Computed values

When K2Al2As2O7 (space group Cm) is calculated with r²SCAN+rVV10, the density is 3.06 g/cm³, the energy above competing phases is 42 meV/atom and the cohesive energy is 5.04 eV/atom. When Tl3AlF6 (space group P-3m1) is calculated with GGA-PBE, the volume is 20 Å³/atom.